Formula  Symmetry  Case  Theory  Remark  Result
zinc-blende FeN  F-43m  -  revPBE  doubtful  DOS within ~0.2 eV of E<sub>F</sub> 0.681 states/eV per atom; Fermi velocity averaged over the Fermi surface 3.553 10⁵ m/s
CdMnZnTe3  Imm2  (010) surface, 8.8 Å film  PBEsol  -  calculated electronic band gap 0.47 eV